tantalum chromium carbide (Ta<sub>4</sub>Cr<sub>3</sub>C<sub>7</sub>) (R3), titanium substitutional on tantalum (site 1 of 2), 1 out of 8 by r2SCAN (remark: doubtful: two programs disagree under PBEsol) → density of states within about 0.4 eV of the Fermi energy 0.287 states/eV per atom, net spin magnetic moment per cell 14.66 μB
thallium cadmium zirconium fluoride (TlCdZrF<sub>7</sub>) (Cmcm), neutral thallium monovacancy, 40-atom supercell, elemental reference states by HSE06 (remark: doubtful: it includes the strain energy of another functional's geometry) → E<sub>f</sub> 3.7 eV